{"compound": "Ru(0001), with a quarter layer of O in hcp hollows (2×2) versus methylated amorphous SiO2 (a model of SiOCH), with 2.8 Si-CH3 and 1.4 OH per nm²", "system": "initial uptake of tricarbonyl(2,3-dimethylbutadiene)ruthenium with no inhibitor, partial pressure of the precursor: 10 Pa", "method": "transition-state theory on optB88-vdW//r2SCAN+rVV10 (no better than guessing on published processes)", "remark": "r2SCAN+rVV10 missed its lab check on sticking probabilities; first steps on ideal surfaces, not a film's selectivity; one patch of a glass that a learned potential made; the limits are for a further step that takes 1 s or no time; the slab may have a lower form; this approach missed its lab check on selectivity; uptake on O-covered Ru may be too high; uptake on SiOCH may be too low", "lower limit of log10 of the uptake rate on O-covered Ru over that on SiOCH (250 °C)": 9.7, "lower limit of log10 of the uptake rate on O-covered Ru over that on SiOCH (350 °C)": 9.2, "upper limit of log10 of the uptake rate on O-covered Ru over that on SiOCH (250 °C)": 11.5, "upper limit of log10 of the uptake rate on O-covered Ru over that on SiOCH (350 °C)": 11.7}